{"compound": "TaNb4N5", "space_group": "P-6m2", "method": "PBEsol", "density of states N(E) averaged over approximately EF ± 0.2 eV [states/eV per atom]": 0.105}
{"compound": "In2Pd3Ge", "space_group": "R-3m, no. 166", "system": "in the Ca2Pd3Ge lattice", "method": "LDA", "density of states N(E) averaged over approximately EF ± 0.2 eV [states/eV per atom]": 0.578}
{"compound": "B2 TiPt", "system": "9 GPa", "method": "PBEsol", "density of states N(E) averaged over approximately EF ± 0.2 eV [states/eV per atom]": 1.334, "mean magnitude of the group velocity on the Fermi surface [10⁵ m/s]": 4.156}
{"compound": "CdSnSb2", "space_group": "P3m1", "method": "PBE+rVV10L", "density of states N(E) averaged over approximately EF ± 0.2 eV [states/eV per atom]": 0.282}
{"compound": "ReMoO6", "space_group": "P4/mmm", "system": "+1% biaxial strain in the (001) plane", "method": "PBEsol", "density of states N(E) averaged over approximately EF ± 0.2 eV [states/eV per atom]": 0.162, "ΔE vs. the undeformed cell [meV/atom]": 5.081, "average in-plane stress (σxx + σyy)/2 (tensile > 0) [GPa]": 6.294}
{"compound": "yttrium monosulfide", "space_group": "Fm-3m, no. 225", "system": "in the YSe lattice", "method": "rSCAN", "density of states N(E) averaged over approximately EF ± 0.2 eV [states/eV per atom]": 0.521, "mean magnitude of the group velocity on the Fermi surface [10⁵ m/s]": 7.807}
{"compound": "VNb2TaC4", "space_group": "R3m, no. 160", "system": "under uniaxial strain of +1.5% in the [0001] direction", "method": "LDA", "density of states N(E) averaged over approximately EF ± 0.2 eV [states/eV per atom]": 0.411}
{"compound": "HfGe", "space_group": "P-3m1", "method": "PBEsol", "density of states N(E) averaged over approximately EF ± 0.2 eV [states/eV per atom]": 0.562, "mean magnitude of the group velocity on the Fermi surface [10⁵ m/s]": 4.474}
{"compound": "PtCoNi2B2", "space_group": "Fmm2, no. 42", "system": "in the FeCoNi2B2 lattice", "method": "WC", "density of states N(E) averaged over approximately EF ± 0.2 eV [states/eV per atom]": 0.595, "spin polarisation in the vicinity of the Fermi level [%]": -0.80, "highest spin magnetic moment among all atomic sites [μB]": 0.694}
{"compound": "HfTi4C2N3", "space_group": "R3m, no. 160", "system": "biaxial ε∥ = +1%, (0001) plane", "method": "PBEsol", "density of states N(E) averaged over approximately EF ± 0.2 eV [states/eV per atom]": 0.289, "ΔE vs. the undeformed cell [meV/atom]": 3.555, "average in-plane stress (σxx + σyy)/2 (tensile > 0) [GPa]": 5.745}
{"compound": "Sn3Ge", "space_group": "C2/c, no. 15", "system": "ε_biax = -3.6% in the (001) plane, all other strains zero", "method": "PBEsol", "density of states N(E) averaged over approximately EF ± 0.2 eV [states/eV per atom]": 0.462, "average in-plane stress (σxx + σyy)/2 (tensile > 0) [GPa]": -5.796}
{"compound": "FeCoNi", "space_group": "I4mm", "system": "+2% biaxial strain in the (100) plane", "method": "r²SCAN", "density of states N(E) averaged over approximately EF ± 0.2 eV [states/eV per atom]": 0.729, "mean magnitude of the group velocity on the Fermi surface [10⁵ m/s]": 3.636, "spin polarisation in the vicinity of the Fermi level [%]": -64.87, "highest spin magnetic moment among all atomic sites [μB]": 2.925}
{"compound": "Ta4Ru2N3", "space_group": "C2/m, no. 12", "system": "biaxial ε∥ = -0.75%, (001) plane", "method": "PBEsol", "density of states N(E) averaged over approximately EF ± 0.2 eV [states/eV per atom]": 0.615, "ΔE vs. the undeformed cell [meV/atom]": 1.816, "average in-plane stress (σxx + σyy)/2 (tensile > 0) [GPa]": -2.899}
{"compound": "NbCr3C4", "space_group": "Pmmm, no. 47", "method": "PBEsol", "density of states N(E) averaged over approximately EF ± 0.2 eV [states/eV per atom]": 0.841, "spin polarisation in the vicinity of the Fermi level [%]": 45.05, "highest spin magnetic moment among all atomic sites [μB]": 1.559}
{"compound": "PtNiGeSi", "space_group": "Pm", "system": "+2% biaxial strain in the (010) plane, other dimensions held", "method": "r²SCAN", "density of states N(E) averaged over approximately EF ± 0.2 eV [states/eV per atom]": 0.362}
{"compound": "TiPtSi4", "space_group": "Amm2", "method": "rSCAN", "density of states N(E) averaged over approximately EF ± 0.2 eV [states/eV per atom]": 0.470}
{"compound": "HfZr", "space_group": "P-6m2, no. 187", "method": "r²SCAN", "density of states N(E) averaged over approximately EF ± 0.2 eV [states/eV per atom]": 0.757, "mean magnitude of the group velocity on the Fermi surface [10⁵ m/s]": 3.667}
{"compound": "ZrTaTi2Si4", "space_group": "Pmmm, no. 47", "system": "biaxial ε∥ = -3.6%, (100) plane", "method": "PBEsol", "density of states N(E) averaged over approximately EF ± 0.2 eV [states/eV per atom]": 0.574, "ΔE vs. the undeformed cell [meV/atom]": 27.83, "average in-plane stress (σxx + σyy)/2 (tensile > 0) [GPa]": -7.661}
{"compound": "ZrSeTe", "system": "sheet", "method": "PBEsol", "density of states N(E) averaged over approximately EF ± 0.2 eV [states/eV per atom]": 0.278, "average in-plane Young's modulus Y2D [N/m]": 47.21}
{"compound": "C15 CaPt2", "space_group": "Fd-3m, no. 227", "method": "LDA", "density of states N(E) averaged over approximately EF ± 0.2 eV [states/eV per atom]": 0.712}
{"compound": "SnHgS2", "space_group": "R-3m, no. 166", "method": "PBE", "density of states N(E) averaged over approximately EF ± 0.2 eV [states/eV per atom]": 0.322, "mean magnitude of the group velocity on the Fermi surface [10⁵ m/s]": 5.594}
{"compound": "tetragonal diplatinum silicide", "system": "5 GPa", "method": "r²SCAN", "density of states N(E) averaged over approximately EF ± 0.2 eV [states/eV per atom]": 0.236, "mean magnitude of the group velocity on the Fermi surface [10⁵ m/s]": 11.03}
{"compound": "FeOCl", "system": "sheet", "method": "PW91", "density of states N(E) averaged over approximately EF ± 0.2 eV [states/eV per atom]": 1.111, "spin polarisation in the vicinity of the Fermi level [%]": -43.88, "highest spin magnetic moment among all atomic sites [μB]": 3.307}
{"compound": "Al3B5C", "space_group": "Amm2, no. 38", "method": "optB86b-vdW", "density of states N(E) averaged over approximately EF ± 0.2 eV [states/eV per atom]": 0.172}